Calculated properties

| compound | case | theory | remark | log10 of the uptake rate on oxidised Mo over that on SiO2 (150 °C) | log10 of the uptake rate on oxidised Mo over that on SiO2 (250 °C) | log10 of the uptake rate on oxidised Mo over that on SiO2 (350 °C) |
|---|---|---|---|---|---|---|
| Mo native oxide (a-MoO3 model, OH density 4.1 nm⁻²) versus a-SiO2 (OH density 4.1 nm⁻²) | initial uptake of tetrakis(dimethylamido)molybdenum with no inhibitor, p_precursor = 10 Pa | transition-state theory on HSE06-D3(BJ)//r²SCAN+rVV10 (no better than guessing on published processes) | r2SCAN+rVV10 missed its lab check on sticking probabilities; first steps on ideal surfaces, not a film's selectivity; one patch of a glass that a learned potential made; the slab has a lower form; this approach missed its lab check on selectivity; uptake on SiO2 may be too high; uptake on oxidised Mo may be too high | 0.0 | 0.0 | 0.0 |